- CeNiGa₆ (P4/mmm), neutral nickel on the gallium site (next to 5 Ga), 32-site supercell: PBEsol average outward displacement of the defect's nearest neighbors -0.136 angstrom, maximum displacement of a host atom from its unrelaxed position 0.148 angstrom
- HgZn₅Se₆ (P1), neutral selenium-site vacancy (site 3 of 6), 24-site supercell: r2SCAN average outward displacement of the defect's nearest neighbors -0.185 angstrom, maximum displacement of a host atom from its unrelaxed position 0.813 angstrom
- LaRhGa(100) (P4/nmm), t_film = 4.3 Å: PBEsol work function φ 3.42 eV
- Sr₂ZnTe₂F₂ (P4̄m2), zinc-site indium, 1/4 substitution: r²SCAN+rVV10 substitution energy E_sub 1.25 eV
- Y₉In₃N₂ (P3̄m1): rev-vdW-DF2 density of electronic states g(E) within roughly 0.4 eV on either side of the Fermi level 0.696 states/eV per atom
- Cd2Hg2STe3 (Pmm2), Se substituting for Te (site 1 of 3), 1 in 12: HSE06 (remark: doubtful: it includes the strain energy of another functional's geometry) substitution energy E_sub -0.18 eV
- Y₃SnTe₂ (C2/c), tellurium-site iodine (site 2 of 2), 1/12 substitution: GAM density of electronic states g(E) within roughly 0.4 eV on either side of the Fermi level 0.372 states/eV per atom
- BaTiBi₃(101̄0) (P6₃/mmc), t_film = 19.5 Å: r2SCAN density of electronic states g(E) within roughly 0.2 eV on either side of the Fermi level 0.558 states/eV per atom